{"formula": "VSb₃(PO₄)₄", "sg": "Pm", "xc": "r2SCAN+U", "me* (2° from [100]) [mₑ]": 11, "electron effective mass along [010] [mₑ]": 26, "me* at 2° from the ab-plane normal [mₑ]": 38}